First-principles data

defect chalcopyrite MnGa$_{2}$Se$_{4}$, -3.6% biaxial strain in the (001) plane
functional: PBEsol
magnetic moment per atom: 0.71 μB per atom

CaMnSe$_{2}$O$_{8}$ (C2/m, monoclinic), on the lattice of CaMnS2O8
functional: SCAN+rVV10
magnetic moment per atom: 0.42 μB per atom